Simulation summary

At the r2SCAN meta-GGA level, ZrV2Mn3 (space group P4/mmm) shows an imaginary part of the dielectric constant due to interband transitions at 3 eV of 19 and an imaginary part of the dielectric constant due to interband transitions at 5 eV of 9.8.

According to r2SCAN+rVV10, Ac2IrTe (space group R-3m) has an unscreened free-carrier plasma energy ħω_p of 3.73 eV, a lowest bare plasma energy over all polarisations of 3.67 eV, an energy of the lowest-lying plasmon of 11.14 eV, an interband transition threshold of 0.49 eV, an absorptance averaged over the solar spectrum in the opaque limit of 62 % and a daylight transmittance of a 10 nm film of 43 %.

At the r2SCAN meta-GGA level, Mg3Ag4Zn2 (space group C2/m) shows an occupation n_4d per Ag atom of 9.9, a centroid of the occupied Ag 4d PDOS (EF = 0) of -5.40 eV, an occupation n_3d per Zn atom of 10 and a centroid of the occupied Zn 3d PDOS (EF = 0) of -7.60 eV.

At the r2SCAN+rVV10 level, CuZnCl4 (space group P-1) shows a hole effective mass at 21° from [1−1−1] of 1.2 mₑ, a hole effective mass at 20° from [111] of 6.3 mₑ and a hole effective mass at 9° from [01−1] of 14 mₑ.

According to r2SCAN meta-GGA, Nb3In (space group P4/mmm) has a CIE L* of 82, a CIE 1976 a* coordinate of -3, a yellowness (b*) of 6 and a CIELAB chroma C* of 7.

At the r2SCAN meta-GGA level, ScAuZnIn (space group F-43m) shows a mean atomic volume of 18.5 Å³ per atom.

At the r2SCAN meta-GGA level, TlBi2O4Cl (space group P4/mmm) shows a hole effective mass mh* in the (001) plane of 0.74 mₑ and an effective mass of holes in the c direction of 6.8 mₑ.

At the r2SCAN meta-GGA level, Sm2RuGe2 (space group C2/m) shows an absorption cross section per particle volume (C_abs/V) for a small sphere immersed in water, 400 to 700 nm of 13 μm²/μm³ and an absorption cross section per particle volume (C_abs/V) for a small sphere immersed in water, 700 to 1350 nm of 5.5 μm²/μm³.